Formula	Space group	Theory	Computed band gap [eV]
francisite-type BiCu$_{3}$O$_{2}$(SeO$_{3}$)$_{2}$Br	-	hybrid DFT (HSE06)	2.9
Sr$_{2}$MgNi$_{3}$As$_{4}$	P-4m2	hybrid DFT (HSE06)	0.0
CaCuSb	P6$_{3}$/mmc	hybrid DFT (HSE06)	0.3
NaS$_{3}$ (sodium hexasulfide)	P2$_{1}$/c	hybrid DFT (HSE06)	1.4
Rb$_{3}$ScSb$_{2}$	Ibam	hybrid DFT (HSE06)	1.4
Sc$_{2}$Ru$_{3}$Si$_{4}$	C2/c	hybrid DFT (HSE06)	0.0
CsAg2P6O18	C2/m	hybrid DFT (HSE06)	0.0
Sr$_{2}$GeO$_{4}$ (strontium orthogermanate)	P2$_{1}$/m	hybrid DFT (HSE06)	5.4